First-principles data

Task: estimate the r²SCAN+SOC result for Chevrel phase Mo₆InS₈ (r2SCAN-relaxed structure).
Answer: ⟨vF⟩ 2.21 ×10⁵ m/s

Q: What does HSE06 give for Ti6O [P-31m] (r2SCAN structure)?
A: The ⟨vF⟩ is 3.68 ×10⁵ m/s.